DFT results

r²SCAN predicts that a neutral Al vacancy (next to 6 Al and 6 Cu) in Ag2Cu3Al2 (R3m) (supercell size: 28 atoms, reference: pure elements) has a defect formation energy of 1.32 eV.

MACE-MPA-0 (machine-learned potential) gives a neutral Cu vacancy in AgCu2Al2 (P4/mbm) (supercell size: 40 atoms, reference: pure elements) a defect formation energy of 0.41 eV.

HSE gives a neutral Li interstitial defect in Cs2ZrBr5I (I4mm) (supercell size: 36 atoms, reference: pure elements) (remark: doubtful: it includes the strain energy of another functional's geometry) a defect formation energy of -0.40 eV.

r²SCAN+rVV10 gives neutral interstitial Cu in CuCo2Te4 (I4_1/amd) (supercell size: 28 atoms, reference: pure elements) a defect formation energy of 0.87 eV.

MS1 gives a neutral Ga vacancy (site 6 of 6) in Ga6Al2N5P3 (Pm) (supercell size: 32 atoms, reference: pure elements) (remark: doubtful: it includes the strain energy of another functional's geometry) a defect formation energy of 2.97 eV.

r²SCAN+D3(BJ) predicts that a neutral P vacancy in AsP (P3m1) (36-atom cell, As-rich) has a defect formation energy of 1.59 eV.

r²SCAN+rVV10 gives a neutral Co-on-Al antisite defect in TiCoNi2Al4 (P4/mmm) (supercell size: 32 atoms, reference: pure elements) (remark: doubtful: it includes the strain energy of another functional's geometry) a defect formation energy of 1.07 eV.

MACE-MPA-0 (machine-learned potential) predicts that a neutral As vacancy (site 3 of 4) in Ga6AlAs4Sb3 (Cm) (42-atom cell, from the pure elements) has a defect formation energy of 2.77 eV.

optB88-vdW predicts that a neutral Zn vacancy in BaSr2Zn (P4mm) (32-atom cell, from the pure elements) (remark: doubtful: it includes the strain energy of another functional's geometry) has a defect formation energy of 0.89 eV.

r²SCAN gives a neutral Al vacancy in CsAlCl4 (Pnma) (24-atom cell, from the pure elements) (remark: doubtful: the cell, or its vacuum, may be too small for this result) a defect formation energy of 8.48 eV.

HSE predicts that a neutral C vacancy in Sc2Mn2CSi2 (I4/mmm) (supercell size: 35 atoms, reference: pure elements) (remark: doubtful: it includes the strain energy of another functional's geometry) has a defect formation energy of -5.08 eV.

r²SCAN predicts that a neutral Sn vacancy (site 2 of 2) in ordered Sn0.25Ge0.75 (R3m) (in the germanium-rich limit, using a cell of 32 atoms) has a defect formation energy of 2.75 eV.

vdW-DF-cx gives a neutral Cu-on-Mg antisite in MgCu2GeSe4 (I-42m) (32-atom cell, from the pure elements) (remark: doubtful: it includes the strain energy of another functional's geometry) a defect formation energy of 2.21 eV.

MACE-MPA-0 (machine-learned potential) gives a neutral B interstitial defect in Sr2CaCu2 (P4/mbm) (supercell size: 30 atoms, reference: pure elements) a defect formation energy of 0.77 eV.

HSE gives a neutral Se-on-In antisite defect in Ta2InSe2S2 (Cm) (supercell size: 35 atoms, reference: pure elements) (remark: doubtful: it includes the strain energy of another functional's geometry) a defect formation energy of 0.63 eV.

PET-OMat-S (machine-learned potential) gives a neutral Ge-on-Si antisite (site 1 of 3) in GeSi5 (P2/c) (48-atom cell, Ge-rich) a defect formation energy of 0.05 eV.